DFT results

Compound & Space group & System & Method & Remark & Result \\
\hline
Hf2ON2 & P1 & Fe on Hf's site, site 1a at 0.04 0.25 0.78, in the growth that favours it most & r2SCAN with HSE06 band edges & further charges may be stable & defect formation energy of the -4 charge state for E_F at the valence band edge 13.03 eV \\
Hf3SnO8 & P2 & Hf on Sn's site, in the growth that favours it most & r2SCAN with HSE06 band edges & further charges may be stable & defect formation energy of the 0 charge state for E_F at the valence band edge -0.07 eV \\
Ba2YTaO6 & Fm-3m & interstitial H, in the growth that favours it most & r2SCAN with HSE06 band edges & The perfect crystal gains by a distortion that a defect or a carrier set off in another calculation, so it is probably unstable at 0 K, and these numbers are for the undistorted form & defect formation energy of the +1 charge state for E_F at the valence band edge -1.66 eV \\
Ba1 F1 S1 & C2/m, no. 12 & point defect Cl_F, optimal growth conditions for forming the defect & r2SCAN with HSE06 band edges & further charges may be stable & defect formation energy of the 0 charge state for E_F at the valence band edge 1.08 eV \\
F2 N1 P1 & Cmc21, no. 36 & point defect F_i, optimal growth conditions for forming the defect & r2SCAN+rVV10 with HSE06 band edges & - & defect formation energy of the +1 charge state for E_F at the valence band edge 2.00 eV \\
thortveitite-type scandium digermanate & - & point defect Sb_Ge, optimal growth conditions for forming the defect & r2SCAN with HSE06 band edges & The perfect crystal gains by a distortion that a defect or a carrier set off in another calculation, so it is probably unstable at 0 K, and these numbers are for the undistorted form & defect formation energy of the +1 charge state for E_F at the valence band edge -2.20 eV; defect formation energy of the 0 charge state for E_F at the valence band edge 2.10 eV; defect formation energy of the -1 charge state for E_F at the valence band edge 5.31 eV \\
Hg1 Mg3 O4 & Cmmm, no. 65 & point defect Mg_Hg, equilibrated with the crystal's decomposition phases & r2SCAN with HSE06 band edges & Its formation energy is below zero at every Fermi level, so either the crystal takes up this defect in bulk, or a competing phase that would limit it isn't listed & defect formation energy of the 0 charge state for E_F at the valence band edge -0.90 eV \\
Al7 F1 O16 Sr6 & I-42d, no. 122 & point defect Fe_Al, Wyckoff site 16e at 0.02, 0.73, 0.39, growth conditions giving the lowest defect formation energy & r2SCAN with HSE06 band edges & - & defect formation energy of the +2 charge state for E_F at the valence band edge -1.49 eV; defect formation energy of the +1 charge state for E_F at the valence band edge -1.01 eV; defect formation energy of the 0 charge state for E_F at the valence band edge 0.55 eV \\